First-principles data

At the DFT (PBE) level, GeSiCSn (Cm) ([001] axis strained uniaxially by +0.5%) shows a V/N of 19 Å^3/atom. At the PET-OMAD-S (machine-learned potential) level, Ga3Al2P5 (Imm2) shows a V/N of 20 Å^3/atom.